Crystal & Space group & System & Method & Remark & Result \\
\hline
bare Cu(111) & - & surface Cu atom (bonded to H and 9 Cu; level with the adsorbate-free surface's top heavy atom; one of 4 alike) beside reacted GeH2 (split into Ge (on Cu) and 2 × H (on Cu)), coverage 1.14 per nm² & PBEsol ΔSCF on r2SCAN+rVV10 geometries & its lab check passed, but had no case like this; other products may be lower & core-level Cu 2p3/2 binding energy (from the Fermi level, calibrated to one measured line) 932.70 eV; core-level Cu 2p3/2 binding-energy shift (relative to the substrate's own line) -0.11 eV \\
reaction of VOCl$_3$ with Si$_2$H$_6$ to form VO(SiH$_3$)Cl$_2$ and SiH$_3$Cl in the gas phase & - & - & ωB97M-V//ωB97X-D3(BJ) & not checked against measurements; a species has a lower, rearranged form & reaction enthalpy at 298 K -7.1 kJ/mol; Gibbs energy of reaction at 100 °C and 1 bar -13.2 kJ/mol; Gibbs energy of reaction at 200 °C and 1 bar -14.2 kJ/mol; Gibbs energy of reaction at 300 °C and 1 bar -15.1 kJ/mol; Gibbs energy of reaction at 400 °C and 1 bar -16.0 kJ/mol \\
Nd2CuO4-type La$_2$PdO$_4$ & - & relaxed using the r2SCAN functional & PBEsol + Boltzmann transport with a constant mean free path & not checked against measurements; it has a gap, or nearly one, in some functional, so may be no metal & transverse orbital magnetoresistance Δρ/ρ (averaged over three axes, with field times mean free path at 100 T nm) 1.3 %; transverse orbital magnetoresistance Δρ/ρ (averaged over three axes, with field times mean free path at 1000 T nm) 34 %; longitudinal orbital magnetoresistance Δρ/ρ (averaged over three axes, with field times mean free path at 100 T nm) 1.2 %; longitudinal orbital magnetoresistance Δρ/ρ (averaged over three axes, with field times mean free path at 1000 T nm) 13 % \\
hydrogen interstitial (H_i) in amorphous InGaZnO$_4$ & - & number of atoms: 168, sample index: 1, Fermi level: CBM, reference: ½H$_2$ & HISS & a learned potential made the glass; not checked against measurements; includes a lasting rearrangement of the glass & formation energy at the most stable site (charge -1, as a hydroxyl beside two trapped electrons) -0.35 eV \\
cyclo[C(CH$_2$)CHCHCHCH]* → cyclo[C(CH)CHCHCHCH]* + H* on Ni-terminated δ-Ni$_2$Si(100) (axes b < a < c) & - & - & harmonic transition-state theory on rev-vdW-DF2 & this method missed its lab check on barriers & log10 of the forward rate constant in s⁻¹ (200 °C) 1.4; log10 of the forward rate constant in s⁻¹ (300 °C) 3.4; log10 of the forward rate constant in s⁻¹ (400 °C) 4.9; log10 of the backward rate constant in s⁻¹ (300 °C, per site at unit coverages) 8.6; log10 of the reaction probability per collision from the gas (300 °C) 0.0 \\
regular Ga-O bond near the a-HfO$_2$/a-InGa$_3$Zn$_2$O$_8$ interface & - & 1.6 Å into the amorphous InGa3Zn2O8 from interface 2, total charge 0, reaction: Ga-O + H2O → Ga-OH + H-O & r2SCAN & one path at one site in one model; not checked against measurements & energy of the initial state relative to the neutral site alone and H2O in the gas -0.44 eV; energy of the transition state relative to the neutral site alone and H2O in the gas 1.83 eV; energy of the final state relative to the neutral site alone and H2O in the gas -0.28 eV \\
alpha-quartz silica & - & nearest-neighbor C$_\text{O}$–S$_\text{O}$ pair, charge +1, C1 symmetry, local vibrational mode: the only one, in a phonon gap & RPBE at r2SCAN's lattice & its lab check passed, but had no case like this & harmonic wavenumber 954 cm-1 \\
Pt & Fm-3m & free-standing 0.44 nm diameter [111] nanowire, 7 atoms per repeat, 300 K, current along the wire & RPBE on rescaled PBEsol geometries & not checked against measurements & ballistic conductance (Fermi level shifted by -0.2 eV) 2.34 G₀; ballistic conductance (Fermi level shifted by -0.1 eV) 2.68 G₀; ballistic conductance (Fermi level shifted by +0.1 eV) 1.91 G₀; ballistic conductance (Fermi level shifted by +0.2 eV) 1.52 G₀ \\